Calculated properties

[HSE06 ΔSCF on r2SCAN geometries] cubic cadmium(II) telluride, complex of Na substituting for Cd and In substituting for Cd, charge 0, atom: Te with 1 In at 2.78 Å, 2 Cd at 2.85 Å and 1 Na at 2.98 Å, 2.8 Å from the defect (remark: such values missed their lab check, which had only other elements): Te 3d BE shift vs. pristine crystal = -0.01 eV
[HSE06 ΔSCF on r2SCAN geometries] zinc-blende GaAs (F-43m), Cu on Ga's site next to Te on As's site, charge -1, atom: Te with 1 Cu at 2.56 Å and 3 Ga at 2.64 Å, part of the defect (remark: such values missed their lab check, which had only other elements; one k-point can split like atoms by about 0.3 eV): Te 3d BE shift referenced to the tellurium-on-arsenic defect with charge +1 = -0.78 eV